DFT results

[DD-r²SCANH with spin-orbit coupling] SnRb2O2F2 in #139: difference between the lowest direct and fundamental band gaps (E_dir − E_g) in DD-r2SCANH = 1.00 eV